{"formula": "Ga₂Rh₂Ge", "sg": "P-3m1", "xc": "PBEsol", "formation energy [eV/atom]": -0.51}